Within r2SCAN+rVV10, Cs2SiSeS2 in C2/m is found to have a distance to the convex hull of 0.0 meV per atom, a cohesive energy (E_coh) of 3.84 eV per atom and a density of 3.60 g cm⁻³.

Within DFT-r2SCAN, CaYIO6 in P-31c is found to have a mean atoms-in-molecules (AIM) charge on Ca of 1.68 e, a mean atoms-in-molecules (AIM) charge on Y of 2.28 e, a mean atoms-in-molecules (AIM) charge on I of 3.66 e and a mean atoms-in-molecules (AIM) charge on O of -1.27 e.